{"compound": "Ti3Ru2", "space_group": "P4/mmm", "system": "(110) surface, 8.6 Å film", "method": "vdW-DF2", "density of states within about 0.2 eV of the Fermi level [states/eV per atom]": 0.843}
{"compound": "silver zinc phosphate", "space_group": "I4̄, no. 82", "method": "WC", "bulk modulus [GPa]": 85}
{"compound": "(100)-oriented PtSiS surface", "space_group": "Pca2₁, no. 29", "system": "11.5 Å film", "method": "WC", "remark": "doubtful: it includes the strain energy of another functional's geometry", "surface energy [J/m2]": 1.42}
{"compound": "La₂AgBi", "space_group": "P4/mmm, no. 123", "system": "Cu substituting for Ag (Cu_{Ag}), 1 in 8", "method": "optB88-vdW", "remark": "doubtful: it includes the strain energy of another functional's geometry", "substitution energy [eV]": 0.43}
{"compound": "Ta₂V", "space_group": "P4/mmm, no. 123", "method": "HISS", "density of states within about 0.4 eV of the Fermi level [states/eV per atom]": 1.004}
{"compound": "(100)-oriented ordered Hf₀.₈Ti₀.₂N surface", "space_group": "I4/m, no. 87", "system": "3.5 Å film", "method": "r²SCAN", "mean distance to the nearest neighbour [Å]": 2.077, "distance between the film's outermost nuclei [Å]": 3.041, "shortest distance between two atoms [Å]": 2.034}
{"compound": "ordered Hf₀.₇₅Ti₀.₂₅S₂", "space_group": "R3̄m, no. 166", "system": "Nb substituting for Hf (Nb_{Hf}), 1 in 12", "method": "vdW-DF-C09", "remark": "doubtful", "net spin moment of the cell [μB]": 0.082, "largest spin moment on one atom [μB]": 0.019}
{"compound": "(010)-oriented ordered Mg₀.₅Hg₀.₅S surface", "space_group": "Cm, no. 8", "system": "5.7 Å film", "method": "HISS", "electron affinity [eV]": 3.09}
{"compound": "(100)-oriented SrPdCuAsSb surface", "space_group": "P4/nmm, no. 129", "system": "6.8 Å film", "method": "r²SCAN", "mean distance to the nearest neighbour [Å]": 2.668, "distance between the film's outermost nuclei [Å]": 4.858, "shortest distance between two atoms [Å]": 2.418}
{"compound": "(110)-oriented Pb₄SSe₂Te surface", "space_group": "P4/mmm, no. 123", "system": "12.3 Å film", "method": "GGA-PBEsol", "calculated band gap [eV]": 0.64}
{"compound": "(100)-oriented Mg₂CdZnO₄ surface", "space_group": "I4̄2m, no. 121", "system": "9.4 Å film", "method": "GGA-PBEsol", "ionization energy [eV]": 6.10}
{"compound": "(001)-oriented PtPd₈ surface", "space_group": "I4/mmm, no. 139", "system": "5.8 Å film", "method": "HSE", "remark": "doubtful: it includes the strain energy of another functional's geometry", "surface energy [J/m2]": 1.55}
{"compound": "Sn₅BiSe₆", "space_group": "C2/m, no. 12", "system": "In substituting for Sn (In_{Sn}) (site 3 of 3), 1 in 20", "method": "r²SCAN", "remark": "doubtful: the cells may differ in a second way, such as a distortion that only some of them made, so their differences needn't come from the stated change", "density of states within about 0.4 eV of the Fermi level [states/eV per atom]": 0.283}
{"compound": "(110)-oriented SrSbS₂I surface", "space_group": "P2₁/m, no. 11", "system": "8.4 Å film", "method": "PET-OMat-S (machine-learned potential)", "remark": "doubtful: the cells may differ in a second way, such as a distortion that only some of them made, so their differences needn't come from the stated change", "surface energy [J/m2]": 0.10}
{"compound": "Zr₂CoS₄", "space_group": "Cm, no. 8", "method": "HSE", "density of states within about 0.2 eV of the Fermi level [states/eV per atom]": 0.151, "spin polarisation near the Fermi level [%]": -66.70, "largest spin moment on one atom [μB]": 1.546}
{"compound": "potassium tetrachloroaurate", "space_group": "P2₁/c, no. 14", "system": "neutral K interstitial (Kᵢ), 24-atom cell, from the pure elements", "method": "PET-OMat-S (machine-learned potential)", "defect formation energy [eV]": -2.97}
{"compound": "BaFeO₆I", "space_group": "P312, no. 149", "method": "PET-OMat-S+D3(BJ) (machine-learned potential)", "remark": "not the ground state", "elastic constant C44 [GPa]": 36.00, "Poisson's ratio (Hill average)": 0.307, "longitudinal speed of sound in a polycrystal [km/s]": 5.230, "transverse speed of sound in a polycrystal [km/s]": 2.759, "elastic Debye temperature [K]": 369.4}
{"compound": "ordered In₀.₅Ga₀.₅N", "space_group": "Amm2, no. 38", "system": "neutral missing Ga atom (v_{Ga}) (site 2 of 2), 32-atom cell", "method": "DFT-LDA", "net spin moment of the cell [μB]": 2.974, "largest spin moment on one atom [μB]": 0.753}
{"compound": "(100)-oriented MnAu₂Ag surface", "space_group": "I4̄m2, no. 119", "system": "6.0 Å film", "method": "TASK", "net moment [μB/atom]": 1.21}
{"compound": "titanium ditelluride", "space_group": "P6₃mc, no. 186", "measured": "TiTe2 (P-3m1): formation enthalpy = -50.9 kcal/mol", "method": "rVV10", "energy of formation [eV/atom]": -0.64}
{"compound": "ZrPtSe₂Te₂", "space_group": "P3m1, no. 156", "system": "Cl substituting for Se (Cl_{Se}) (next to 3 Zr), 1 in 8", "method": "r2SCAN+SOC", "density of states within about 0.4 eV of the Fermi level [states/eV per atom]": 0.283}
{"compound": "Sn₂PbCdS₄", "space_group": "P4/mmm, no. 123", "method": "r²SCAN", "remark": "doubtful: the cell and its end members may not have kept one structure", "energy of mixing from Sn3CdS4 and Pb3CdS4 in the Pm-3m structure [meV/atom]": 3.511}
{"compound": "calcium nitride hydride", "space_group": "R3̄m, no. 166", "system": "neutral missing Ca atom (v_{Ca}), 28-atom cell", "method": "PBEsol+SOC", "net spin moment of the cell [μB]": 2, "largest spin moment on one atom [μB]": 0.356, "largest orbital moment on one atom, in size [μB]": 0.001}
{"compound": "NbW₈", "system": "(100) film, about 10 Å thick", "method": "GGA-PBEsol", "work function [eV]": 4.43}